Calculated properties

Crystal & Space group & Case & Theory & Remark & Surface energy [J/m²] \\
\hline
Ba1 O4 & C2/c & (11-1) facet & r2SCAN+rVV10 & - & 0.51 \\
Sc3CuAl3Si2 & P-62m & (11-21) surface & DFT (r2SCAN) & - & 1.37 \\
scandium hafnium germanide (ScHfGe4) & Amm2 & (113) facet & DFT (r2SCAN) & - & 1.25 \\
SrAg2Bi2 & P4/nmm & (111) surface & DFT-PBEsol & - & 0.55 \\
Al2 C3 N6 & R-3c & (10-10) facet & r2SCAN+rVV10 & - & 0.83 \\
CrB-type HfAl & Cmcm & (001) facet & DFT (r2SCAN) & - & 1.92 \\
zirconium indium antimonide (Zr10In3Sb3) & P-62m & (10-12) facet & DFT (r2SCAN) & - & 1.52 \\
wurtzite-stannite Cu2CdSiSe4 & - & (230) facet & r2SCAN+rVV10 & perhaps lowered by a distortion & 0.44 \\
Bi2O2S & I4/mmm & (103) surface & DFT (r2SCAN) & - & 0.44 \\
indium bismuth arsenide (In2BiAs) & P-4m2 & (100) facet & r2SCAN+rVV10 & - & 0.50 \\
bismuth niobium oxide (Bi24Nb2O41) & P222 & (110) facet & DFT (r2SCAN) & - & 0.51 \\
hcp Hf & - & (10-12) facet & DFT (r2SCAN) & - & 2.13 \\
ErNiSn4 intermetallic & Cmmm & (041) facet, spin-unpolarized & DFT (r2SCAN) & - & 0.73 \\
silver magnesium gallium sulfide (AgMg2GaS4) & Pmn2_1 & (120) facet & r2SCAN+rVV10 & - & 0.65 \\
B2 NiAl & Pm-3m & (110) surface, no spin & DFT (r2SCAN) & - & 1.78 \\
CdSiP2 chalcopyrite & - & (101) facet & DFT (r2SCAN) & perhaps lowered by a distortion & 0.98 \\
Ca5Au4 intermetallic & P2_1/c & (102) facet & r2SCAN+rVV10 & - & 0.83 \\
Zr3Ir intermetallic & I-42m & (411) facet & DFT (r2SCAN) & - & 1.86 \\
Li3PrS3 & R-3 & (11-23) surface & DFT (r2SCAN) & - & 0.45 \\
calcium iron iridium oxide (Ca2FeIrO6) & P2_1/c & (010) facet & DFT (r2SCAN) & may be polar & 1.34 \\
indium telluride (In7Te) & Fm-3m & (210) facet & r2SCAN+rVV10 & - & 0.44 \\
AlHf3N2 & P63/mmc & (10-12) surface & DFT (r2SCAN) & - & 2.04 \\
spinel Lu2MgSe4 & - & (310) facet & r2SCAN+rVV10 & - & 0.83 \\
N2 O11 Zr7 & P1 & (2-11) facet & DFT (r2SCAN) & - & 1.20 \\